Calculated properties

r2SCAN+U gives La3Cr2CmV2O12 in Pmm2 a volume per atom of 12 A^3/atom.

r2SCAN meta-GGA predicts that Mn$_3$NiN antiperovskite has an elastic stiffness constant C$_{11}$ of 288 GPa, an elastic stiffness constant C$_{12}$ of 61.9 GPa and an elastic stiffness constant C$_{44}$ of 70.4 GPa.